According to HLE17, Pt2Zn (P6_3/mmc, no. 194) has a calculated VBM–CBM gap of 0.0 eV.